crystal  system  functional  remark  result
amorphous 1:4:1 indium-gallium-zinc oxide  Ga atom (bonded to 4 O; 3.71 Å from the defect) at an O vacancy holding two H (charge 0; as two H on metals; the missing O was bonded to 1 In and 2 Ga; nearest metals Ga at 2.1 Å, Ga at 2.4 Å, In at 2.5 Å, Ga at 2.9 Å and Ga at 3.3 Å)  r2SCAN meta-GGA  such values missed their lab check; a learned potential made the glass  ⁷¹Ga NMR quadrupolar coupling parameter C_Q 9.1 MHz; asymmetry η$_Q$ of the quadrupole coupling tensor 0.33
amorphous 1:3:2 indium-gallium-zinc oxide  Ga atom (bonded to 4 O; 3.80 Å from the defect) at an O vacancy holding one H (charge -1; as H on metal; the missing O was bonded to 1 Ga and 3 Zn; nearest metals Ga at 1.6 Å, Zn at 1.6 Å, Ga at 2.0 Å, Ga at 3.2 Å and Ga at 3.3 Å)  HSE06 on r2SCAN geometries  such values missed their lab check; a learned potential made the glass; it may ionize in a larger cell; metals trap two of the electrons, and in HSE06 such forms are almost never as stable as charge +1; the sign means little, as η is near 1  ⁷¹Ga NMR quadrupolar coupling parameter C_Q -17.5 MHz
amorphous 2:2:1 indium-gallium-zinc oxide  Ga atom (bonded to 5 O; 2.91 Å from the defect) at interstitial H (charge -1; as a hydroxyl; nearest metals Ga at 2.4 Å, Zn at 2.6 Å, Zn at 2.6 Å, In at 2.8 Å and Ga at 2.9 Å)  LAK on r2SCAN geometries  such values missed their lab check; a learned potential made the glass; it may ionize in a larger cell; metals trap two of the electrons, and in HSE06 such forms are almost never as stable as charge +1  ⁷¹Ga NMR quadrupolar coupling parameter C_Q -10.0 MHz
non-crystalline In-Ga oxide of metal composition In:Ga = 1:2  Ga atom (with a share of the trapped electrons; neighbours O at 1.88, 1.88 and 1.92 Å; nearest metal In at 2.68 Å; 1.49 Å from the defect) at an O vacancy (charge 0; the missing O was bonded to 2 In and 2 Ga; nearest metals Ga at 1.5 Å, In at 1.9 Å, In at 2.3 Å, Ga at 2.5 Å and Ga at 3.4 Å)  LAK on r2SCAN geometries  such values missed their lab check; a learned potential made the glass; the sign means little, as η is near 1  ⁷¹Ga NMR quadrupolar coupling parameter C_Q -17.1 MHz; asymmetry η$_Q$ of the quadrupole coupling tensor 0.97
amorphous 1:2:1 indium-gallium-zinc oxide  Ga atom (bonded to 4 O at 1.81 to 1.91 Å), non-defective cell, melt-quench realization 1  r2SCAN meta-GGA  such values missed their lab check; a learned potential made the glass  ⁷¹Ga NMR quadrupolar coupling parameter C_Q 29.6 MHz; asymmetry η$_Q$ of the quadrupole coupling tensor 0.70
low-density amorphous InGaZnO$_4$ (5.53 g/cm³)  Ga atom (bonded to 4 O; 3.52 Å from the defect) at an O vacancy holding one H (charge -1; as H on metal; the missing O was bonded to 1 In, 1 Ga and 1 Zn; nearest metals Ga at 1.8 Å, Zn at 1.9 Å, In at 2.6 Å, Ga at 2.8 Å and Ga at 3.4 Å)  LAK on r2SCAN geometries  such values missed their lab check; a learned potential made the glass; metals trap two of the electrons, and in HSE06 such forms are almost never as stable as charge +1  ⁷¹Ga NMR quadrupolar coupling parameter C_Q -14.0 MHz
Ga$_2$O$_3$ (amorphous)  Ga atom (bonded to 4 O at 1.80 to 1.84 Å), non-defective cell, melt-quench realization 1  r2SCAN meta-GGA  such values missed their lab check; a learned potential made the glass; the sign means little, as η is near 1  ⁷¹Ga NMR quadrupolar coupling parameter C_Q -6.1 MHz; asymmetry η$_Q$ of the quadrupole coupling tensor 1
amorphous Ga-Zn oxide (Ga:Zn = 2:1)  Ga atom (bonded to 4 O at 1.81 to 1.88 Å), defect-free, quenched sample 1  LAK on r2SCAN geometries  such values missed their lab check; a learned potential made the glass  ⁷¹Ga NMR quadrupolar coupling parameter C_Q 11.2 MHz